DFT results

According to HSE06, BiGa4In [P6/mmm, no. 191] has a calculated energy band gap of 0.00 eV.